DFT results

formula	space group	case	method	calculated smallest direct gap [eV]
InGa5Te3Se3	Cm	-	HSE06+D3(BJ)	1.698
ReTaTe4	Pmmn, #59	-	vdW-DF-cx	0.781
Zr6Ag7F31	R-3, #148	-1% uniaxial strain along [11-20]	GW (G0W0@r²SCAN)	5.838
C2H6I5SeTa	Cmc21, #36	-	r²SCAN+D3(BJ)	1.438